Task: estimate the DFT-PBE result for TaNb2CN2 (Immm).
Answer: heat of formation -0.90 eV atom⁻¹

Task: estimate the PBE+D3(BJ) result for a 2D sheet of HfZrSnSe6 (P312, no. 149) (1 layer thick).
Answer: heat of formation -0.85 eV atom⁻¹

Q: What does DFT-PBE give for WMoC (I-4m2)?
A: The heat of formation is -0.08 eV atom⁻¹.

Q: What does PET-MAD-S 1.6 (machine-learned potential) give for Na3YCl6 (R-3, no. 148)?
A: The heat of formation is -2.32 eV atom⁻¹.

Task: estimate the SevenNet-l3i5 (machine-learned potential) result for YPtGa (P-62m, no. 189).
Answer: heat of formation -1.10 eV atom⁻¹

Task: estimate the SCAN result for Ag5PS4 (Cmc21) (remark: doubtful: it includes the strain energy of another functional's geometry).
Answer: heat of formation -0.14 eV atom⁻¹

Q: What does DFT-PBE give for MgCd4O5 (Cm, no. 8) (remark: doubtful: it includes the strain energy of another functional's geometry)?
A: The heat of formation is -1.30 eV atom⁻¹.

Task: estimate the DFT (LDA) result for NiCu (P-6m2, no. 187) (remark: doubtful: it includes the strain energy of another functional's geometry).
Answer: heat of formation 0.02 eV atom⁻¹